Calculated properties

Task: estimate the a collision-limit estimate on r2SCAN-D4//PBE0-D3(BJ) result for the gas-phase reaction Rh(iPr-amd)3 → Rh(iPr-amd)2 + iPr-amd (iPr-amd: N,N'-diisopropylacetamidinato) (remark: not checked against measurements).
Answer: log10 of an upper bound on the high-pressure rate constant in s⁻¹ (200 °C) -4.8, log10 of an upper bound on the high-pressure rate constant in s⁻¹ (300 °C) 0.1 and log10 of an upper bound on the high-pressure rate constant in s⁻¹ (400 °C) 3.6

Task: estimate the a collision-limit estimate on CCSD(T)//PBE0-D3(BJ) result for the gas-phase reaction BMe2(CH2Ph) → BMe2 + CH2Ph (remark: not checked against measurements).
Answer: log10 of an upper bound on the high-pressure rate constant in s⁻¹ (200 °C) -22.3, log10 of an upper bound on the high-pressure rate constant in s⁻¹ (300 °C) -14.9 and log10 of an upper bound on the high-pressure rate constant in s⁻¹ (400 °C) -9.7